Simulation summary

With r2SCAN+SOC, we obtain for the intermetallic MgZr(110) surface (space group P4/nmm) (d_slab = 10.8 Å) a work function of 3.54 eV. Calculations on ordered InGa0.5Al0.5S3 (space group C2/c) with PET-OMAD-S (machine-learned potential) yield a shear modulus (Hill average) of 17.07 GPa, a Young's modulus (Hill average) of 43.30 GPa, a Poisson's ratio (Hill average) of 0.268, a longitudinal speed of sound in a polycrystal of 3.736 km/s, a transverse speed of sound in a polycrystal of 2.102 km/s and an elastic Debye temperature of 247.4 K. Calculations on Mg2ZnS2Te (space group Cmc2_1) with PBEsol yield a volume of 24.3 Å³/atom. Calculations on a neutral magnesium monovacancy (V_Mg) (site 2 of 2) in magnesium cadmium mercury telluride Mg2Cd3HgTe6 (space group P3m1) (supercell size: 36 atoms, reference: pure elements) with PET-OMAD-S (machine-learned potential) yield a defect formation energy of 3.34 eV. With r²SCAN, we obtain for neutral interstitial hydrogen (H_i) in rubidium sodium platinum fluoride RbNaPtF6 (space group P312) (cell size N_atoms = 27) a net spin moment of the cell of 1 μB and a largest spin moment on one atom of 0.637 μB. Calculations on a neutral lead-on-tellurium antisite (Pb_Te) (next to 4 Pb and 2 Sn) in lead tin telluride PbSnTe2 (space group Pmma) (cell size N_atoms = 32) with r²SCAN yield a density of states within about 0.4 eV of the Fermi level of 0.248 states/eV per atom. Calculations on ordered Sn0.75Ge0.25C (space group P-43m) with MACE-MPA-0 (machine-learned potential) yield a volume of 14.9 Å³/atom. With PET-OMAD-S (machine-learned potential), we obtain for Cd substituting for Y in AlB2-type YB2 (space group P6/mmm) (1 in 8) a substitution energy of 3.10 eV. With optB88-vdW, we obtain for phosphorus incorporated on the oxygen sublattice (P_O) (site 2 of 4) in calcium aluminum oxide CaAl2O4 (space group P2_1/m) (doped with 12.5% phosphorus) (remark: doubtful) a net spin moment of the cell of 0.141 μB and a largest spin moment on one atom of 0.046 μB. Calculations on Ca3CdZn2N2As2 (space group Pm) with PET-MAD-S 1.6 (machine-learned potential) (remark: doubtful: the cell and its end members may not have kept one structure) yield an energy of mixing from Ca2ZnNAs and Cd2ZnNAs in the P21/m structure of -27.63 meV/atom. Calculations on the cadmium mercury zinc telluride Cd3HgZn2Te6 (space group P3m1) with r2SCANh yield a calculated widest gap near the Fermi level of 1.196 eV and a calculated gap between filled and empty levels of 1.196 eV. With r2SCAN+SOC, we obtain for neutral interstitial nitrogen (N_i) in intermetallic SrMg2Zn2 (space group I4/mmm) (supercell size: 25 atoms, reference: pure elements) (remark: doubtful: it includes the strain energy of another functional's geometry) a defect formation energy of -0.86 eV. Calculations on a neutral platinum-on-bismuth antisite (Pt_Bi) in intermetallic Sc6PtBi2 (space group P31m) (cell size N_atoms = 27) with HSE06 yield a density of states within about 0.4 eV of the Fermi level of 0.779 states/eV per atom. With TASK, we obtain for the (11-20) surface of Cs2LiIrBr6 (space group P-3m1) (7.4 Å film) a calculated smallest direct gap of 2.589 eV. With r²SCAN, we obtain for BeAg2GeSe4 (space group I-4) a lattice constant a of 5.938 Å and a lattice constant c of 10.44 Å. Calculations on IrSbTe (space group P2_13) with HSE06 yield a calculated smallest direct gap of 1.687 eV. Calculations on Se substituting for As (next to 6 In) in In5AlAs3Sb3 (space group Amm2) (1 in 12) with HSE06 yield a density of states within about 0.4 eV of the Fermi level of 0.306 states/eV per atom. Calculations on HfS2 (space group R-3m) with WC yield a hole mass (harmonic mean over directions) of 0.358 m_e. With PBEsol, we obtain for a neutral indium monovacancy (V_In) (site 3 of 3) in ordered In0.6Ga0.4N (space group Cm) (cell size N_atoms = 30) a mean outward shift of the defect site's first shell of neighbours of 0.111 Å and a largest shift of a host atom of 0.187 Å. Calculations on ordered Cu2Zn0.5Cd0.5GeSSe3 (space group Cm) with HSE06 yield a density of 5.289 g/cm³, a mean distance to the nearest neighbour of 2.344 Å, a lattice constant a of 11.09 Å, a lattice constant b of 7.967 Å, a lattice constant c of 7.926 Å and a β of the conventional cell of 90.42 °. With SevenNet-0 (machine-learned potential), we obtain for the intermetallic MgYAuAg(110) surface (space group F-43m) (d_slab = 7.3 Å) a surface energy of 0.79 J/m2. Calculations on a neutral potassium monovacancy (V_K) (site 2 of 2) in K2NaSbO4 (space group I-4) (supercell size: 32 atoms, reference: pure elements) with HSE06 (remark: doubtful: it includes the strain energy of another functional's geometry) yield a defect formation energy of 5.12 eV. Calculations on a neutral niobium-on-selenium antisite (Nb_Se) (site 2 of 3) in a sheet of Nb2Mo3S7Se3 (supercell size: 30 atoms, reference: pure elements) with r2SCAN+D3(BJ) yield a defect formation energy of 3.21 eV. With r²SCAN, we obtain for the hafnium chromium silicide Hf2CrSi2 (space group P4/mbm) a density of states within about 0.4 eV of the Fermi level of 0.450 states/eV per atom. Calculations on arsenic incorporated on the bismuth sublattice (As_Bi) in intermetallic Hf2Ni2GaBi (space group Fdd2) (1 in every 4 substituted) with HSE06 (remark: doubtful: it includes the strain energy of another functional's geometry) yield a substitution energy of -1.33 eV. Calculations on ordered AgInSe0.5Te1.5 (space group C2) with PBEsol yield a bulk modulus of 46 GPa. With r²SCAN, we obtain for the intermetallic IrRh2In3(010) surface (space group Cmmm) (d_slab = 19.7 Å) a mean distance to the nearest neighbour of 2.750 Å, a distance between the film's outermost nuclei of 18.14 Å and a shortest distance between two atoms of 2.680 Å. With PBEsol, we obtain for a (100) slab of titanium nitride Ti4N3 (space group I4/mmm) (d_slab = 10.4 Å) a work function of 3.10 eV. With r²SCAN, we obtain for lutetium incorporated on the zirconium sublattice (Lu_Zr) (site 2 of 2) in zirconium nickel bismuth antimonide Zr3Ni4Bi2Sb2 (space group Fmm2) (1 in every 9 substituted) a calculated widest gap near the Fermi level of 0.476 eV and a calculated gap between filled and empty levels of 0.000 eV. With optB88-vdW, we obtain for a (11-20) slab of strontium palladium fluoride SrPdF6 (space group R-3m) (d_slab = 3.6 Å) an ionization energy of 8.29 eV. Calculations on the intermetallic OsAl(110) surface (space group Pm-3m) (d_slab = 12.7 Å) with r2SCAN+rVV10 yield a work function of 5.01 eV. Calculations on a (10-11) slab of palladium telluride Pd3Te4 (space group R-3m) (d_slab = 3.5 Å) with LDA (remark: doubtful: it includes the strain energy of another functional's geometry) yield a surface energy of 0.63 J/m2.